First-principles data

Crystal	Symmetry	Case	Theory	Remark	Result
tetragonal FeGe2	P42/mnm, no. 136	neutral point defect C_i, calculated in a cell of 24 atoms	EV93	doubtful: the moment doesn't fit the electron count, so bands are partly filled on this k-mesh	reflectance at 589 nm 46.37 %; 589 nm refractive index 4.723; k at 589 nm 1.574; 193 nm refractive index 1.256; k at 193 nm 2.625
monoclinic In5CP3N	Cm, no. 8	-	DFT-PBEsol	-	reflectance at 589 nm 43.91 %; 589 nm refractive index 3.938; k at 589 nm 1.924; 193 nm refractive index 1.384; k at 193 nm 2.002
zinc-blende HgTe	-	point defect Sb_Hg, dopant: Sb, 25%	DFT (LDA)	-	reflectance at 589 nm 37.68 %; 589 nm refractive index 2.683; k at 193 nm 1.878
trigonal Ru2SrO6	P-31m, no. 162	point defect Al_O, dopant: Al, 16.7%	DFT-PBEsol	doubtful: two programs disagree under PBEsol	reflectance at 589 nm 46.93 %; 589 nm refractive index 1.293; k at 589 nm 2.119; 193 nm refractive index 1.862; k at 193 nm 1.235